With PBE+D3(BJ), we obtain for a freestanding sheet of SnPtS2SeTe [Pm] (1-layer-thick film) (remark: doubtful: the gap is so narrow that the bands may be inverted) a hole eff. mass (directional harmonic avg.) of 0.264 m_e.

With PBE+D3(BJ), we obtain for MoWS4 [Cm] a hole eff. mass (directional harmonic avg.) of 0.660 m_e.